Formula & Case & Theory & Remark & Relaxation energy in charge state +1, from the equilibrium geometry of charge state 0 [eV] & Huang–Rhys factor in charge state +1, starting from the geometry of charge state 0 & ħΩ (charge +1, +1/0 configuration coordinate) [meV] & Relaxation energy in charge state 0, from the equilibrium geometry of charge state +1 [eV] & Huang–Rhys factor in charge state 0, starting from the geometry of charge state +1 & ħΩ (charge 0, +1/0 configuration coordinate) [meV] \\
\hline
4H-SiC & B$_\text{C}$–As$_\text{Si}$ pair, on the quasi-cubic site of C and the quasi-cubic site of Si, net spin 1 μB at charge +1 and 0 μB at charge 0 & hybrid DFT (HSE06) & such values missed their lab check & 0.27 & 4.0 & 55 & 0.37 & 5.0 & 66 \\